Simulation summary

When Fm-3m LaN(100) on F-43m AlP(100), fit 2 is calculated with r²SCAN+rVV10, the W_sep is 2.06 J/m², the smallest cross-interface atomic separation is 1.84 Å and the interfacial dipole is -2.58 eV.
When TiBe [Pm-3m] is calculated with r2SCAN, the net magnetic moment μ is 0.00 μB/atom.
When Im-3m Fe(111) on P-3m1 TiSe2(0001) is calculated with r²SCAN+rVV10, the W_sep is 1.76 J/m², the smallest cross-interface atomic separation is 2.27 Å and the work function of Fe minus that of TiSe₂ is -1.67 eV.
We ran r²SCAN+rVV10 on Fm-3m Ag(111) on P21/c Pd7Se2(10-1) and found that its W_sep is 2.32 J/m², its smallest cross-interface atomic separation is 2.58 Å and its work function of Ag minus that of Pd₇Se₂ is -0.582 eV.
We ran r²SCAN+rVV10 with HSE06 band edges on Th₃Sb₄(110) (I4̄3d) on a BeS(110) (F4̄3m) substrate and found that its hole barrier from Th₃Sb₄ into BeS is 2.60 eV and its electron barrier from BeS into Th₃Sb₄ is -1.35 eV.
We ran r²SCAN+rVV10 on F-43m SiC(110) on Pnma GdScO3(100) and found that its W_sep is 3.01 J/m², its smallest cross-interface atomic separation is 1.68 Å and its interfacial dipole is 2.58 eV.
We ran r²SCAN+rVV10 on Im-3m Na(110) on Cmce CoGe2(110) and found that its W_sep is 1.35 J/m², its smallest cross-interface atomic separation is 2.75 Å and its work function of Na minus that of CoGe₂ is -1.76 eV.
When a CoMg/amorphous ZrO₂ gate stack is calculated with r2SCAN (remark: a learned potential made the glass), the vacuum work function of the separated metal slab is 3.46 eV and the unrelaxed work of adhesion is 2.03 J/m².
We ran r²SCAN+rVV10 with HSE06 band edges on a Ta(110) (Im3̄m)/ZrO₂(111) (Fm3̄m) stack (remark: this method failed a lab check: a barrier's change between two metals on one substrate) and found that its Schottky barrier Φn is 1.17 eV and its Schottky barrier Φp is 3.82 eV.
We ran r²SCAN+rVV10 with HSE06 band edges on Cs₂PbCl₆(111) (Fm3̄m) on a MoTe₂(0001) (P6₃/mmc) substrate and found that its hole barrier from Cs₂PbCl₆ into MoTe₂ is -1.98 eV and its electron barrier from MoTe₂ into Cs₂PbCl₆ is -0.767 eV.
We ran r²SCAN+rVV10 on 1L ZrSe₃ contacted by Cd(0001) (remark: the sheet didn't stay whole) and found that its rigid work of separation is 0.848 J/m², its sheet-to-surface distance is 3.11 Å, its contact work function is 3.90 eV and its VL shift on addition of the two-dimensional layer is 1.34 eV.
We ran r2SCAN on a (310) slab of Fe₈Co₂Ga [C2/m, #12] and found that its WF is 4.06 eV.
When a TiN(001)/anti-anatase-type Mo₂N(100) stack is calculated with r²SCAN+rVV10, the W_sep is 3.82 J/m², the angle of contact is 0 degrees and the separation between the metal and substrate slabs is 2.13 Å.
We ran r²SCAN+rVV10 on P63/mmc Ru(0001) on P63/mmc Ti2GaC(0001) and found that its W_sep is 5.59 J/m², its smallest cross-interface atomic separation is 2.49 Å and its work function of Ru minus that of Ti₂GaC is 0.364 eV.
When a Cu₂ZnSiTe₄(103) (I4̄2m)/SnSe(100) (Pnma) junction is calculated with r²SCAN+rVV10, the W_sep is 0.361 J/m², the smallest cross-interface atomic separation is 2.43 Å and the interfacial dipole is 0.364 eV.
We ran r²SCAN+rVV10 with HSE06 band edges on Bi₂SiO₅(100) (Cmc2₁) on an Al₆Ge₅(101̄1) (R3̄c) substrate and found that its hole barrier from Bi₂SiO₅ into Al₆Ge₅ is -2.51 eV and its electron barrier from Al₆Ge₅ into Bi₂SiO₅ is 0.419 eV.
We ran a dielectric-dependent hybrid + spin-orbit coupling on SrZr₀.₂₅Hf₀.₇₅O₃/KNbO₃, pseudomorphic on KNbO₃(001) and found that its hole barrier from SrZr₀.₂₅Hf₀.₇₅O₃ into KNbO₃ is -0.407 eV, its computed band gap of SrZr₀.₂₅Hf₀.₇₅O₃ is 6.18 eV and its computed band gap of KNbO₃ is 2.89 eV.
We ran r²SCAN+rVV10 on an Ag(100) (Fm3̄m)/Ba₅Sb₄(100) (Cmce) junction and found that its smallest cross-interface atomic separation is 2.89 Å and its interfacial dipole is 0.294 eV.
When a NiAl(110) (Pm3̄m)/BaTiO₃(010) (Amm2) stack is calculated with r²SCAN+rVV10 with HSE06 band edges (remark: this method failed a lab check: a barrier's change between two metals on one substrate), the Schottky barrier Φn is 0.128 eV and the Schottky barrier Φp is 3.39 eV.
When TaNb₂VTe₈ [R3m, #160] is calculated with r²SCAN+rVV10, the work of adhesion Wad on MgO(001) (r2SCAN+rVV10) is 0.41 J/m².
When a Nb(110) (Im3̄m)/Bi₁₂SiO₂₀(110) (I23) stack is calculated with r²SCAN+rVV10 with HSE06 band edges (remark: this method failed a lab check: a barrier's change between two metals on one substrate), the Schottky barrier Φn is 1.01 eV and the Schottky barrier Φp is 2.36 eV.
When ZnS/ZnS₀.₈₁₂₅Te₀.₁₈₇₅, pseudomorphic on ZnS₀.₈₁₂₅Te₀.₁₈₇₅(001) is calculated with HSE06 + spin-orbit coupling, the electron barrier from ZnS into ZnS₀.₈₁₂₅Te₀.₁₈₇₅ is -0.0763 eV, the hole barrier from ZnS into ZnS₀.₈₁₂₅Te₀.₁₈₇₅ is -0.651 eV, the computed band gap of ZnS is 3.19 eV and the computed band gap of ZnS₀.₈₁₂₅Te₀.₁₈₇₅ is 2.46 eV.
When CaMg₂As₂(0001) (P3̄m1) on an InP(111)B (F4̄3m) substrate, lattice match 2 is calculated with r²SCAN+rVV10 with HSE06 band edges, the hole barrier from CaMg₂As₂ into InP is 0.479 eV and the electron barrier from InP into CaMg₂As₂ is 0.940 eV.
We ran r2SCAN on Sb on GaSb(110) and found that its interfacial energy γ is 0.488 J/m².
When a Rh(110) (Fm3̄m)/AlNbO₄(110) (C2/m) junction is calculated with r²SCAN+rVV10, the smallest cross-interface atomic separation is 2.06 Å and the interfacial dipole is -0.113 eV.
When Ca₂Ta₂O₇(110) (Fd3̄m) on an InTaO₄(110) (P2/c) substrate is calculated with r²SCAN+rVV10 with HSE06 band edges, the hole barrier from Ca₂Ta₂O₇ into InTaO₄ is 1.39 eV and the electron barrier from InTaO₄ into Ca₂Ta₂O₇ is -0.260 eV.
When a W(110) (Im3̄m)/YSF(0001) (P6₃/mmc) junction is calculated with r²SCAN+rVV10, the smallest cross-interface atomic separation is 2.13 Å and the interfacial dipole is 0.250 eV.
We ran HSE06 on chalcopyrite zinc silicon diarsenide and found that its computed minimum direct band gap is 1.77 eV. Experiment gives it a smallest direct gap of 2.12 eV (chalcopyrite, 300 K, A transition, pseudodirect material).
When 1L-Ca(OH)₂/1L-Mo₀.₅W₀.₅S₂ is calculated with r²SCAN+rVV10 with HSE06 band edges, the electron barrier from Mo₀.₅W₀.₅S₂ into Ca(OH)₂ is 3.01 eV.
When ZrRhGe [Pnma, #62] is calculated with r2SCAN, the area of the smallest commensurate cell on diamond(001) with at most 2% strain is 152 Å² and the misfit strain for the best simple match to diamond(001) is 10.9 %.
When Ag₂GeS₃(010) (Cmc2₁) on an InVO₄(010) (Cmcm) substrate is calculated with r²SCAN+rVV10 with HSE06 band edges, the hole barrier from Ag₂GeS₃ into InVO₄ is 3.70 eV and the electron barrier from InVO₄ into Ag₂GeS₃ is 0.677 eV.
When monazite-type anhydrous calcium sulfate is calculated with r²SCAN+rVV10, the computed energy band gap is 7.07 eV.